crystal; symmetry; method; result
L21 Cu2MnAl; -; DFT (r2SCAN); "average Cu Bader charge -1.00 e; average Mn Bader charge 0.56 e; average Al Bader charge 1.43 e"
LaMgGe2; Pnma; DFT (r2SCAN); "electric field gradient V_zz at La -6.66 ×10²¹ V/m²; electric field gradient asymmetry η at the lanthanum nucleus 0.37; magnitude of e²qQ/h at the La site 33.2 MHz; highest nuclear quadrupole resonance frequency of lanthanum 7.01 MHz; electric field gradient V_zz at Mg -0.51 ×10²¹ V/m²; electric field gradient asymmetry η at the magnesium nucleus 0.57"